Computed values

| Crystal | Case | Theory | Remark | Segregation energy from interstitial solution in bulk copper to the energetically most favourable site (negative if bound) [eV] |
|---|---|---|---|---|
| boron at the coincidence-lattice interface of copper (111) with the nitrogen-terminated (0001) face of WC-type TaN | one solute atom per 0.66 nm², matched at 4:3 surface cells, rotated by 30°, TaN strained by -0.6% and -0.6% | DFT (PBEsol) | not checked against measurements; an idealized interface, with no sites tried inside the TaN | -1.54 |
| H at the coincidence interface of Cu(111) with W(110) | one solute atom per 1.11 nm², matched at 10:8 surface cells, rotated by 5.3°, W strained by -0.3% and -2.3% | r2SCAN meta-GGA | not checked against measurements; an idealized interface, with no sites tried inside the W | -0.30 |